Computed values

Q: What does r²SCAN give for Ti substituting for Ta (site 3 of 3) in Ta5NbN3 (R3) (1 in 20)?
A: The density of states N(E) averaged over approximately E_F ± 0.4 eV is 0.406 states/eV per atom.

Q: What does N12 give for Hf2ZrMo3N6 (P-62m)?
A: The density of states N(E) averaged over approximately E_F ± 0.4 eV is 0.307 states/eV per atom.

Task: estimate the mBEEF result for Pb substituting for Ti in AlB2-type TiB2 (P6/mmm) (25% Pb).
Answer: density of states N(E) averaged over approximately E_F ± 0.4 eV 0.267 states/eV per atom

Q: What does MS-B86bl give for Ta4FeCu (P4/mcc)?
A: The density of states N(E) averaged over approximately E_F ± 0.4 eV is 1.072 states/eV per atom.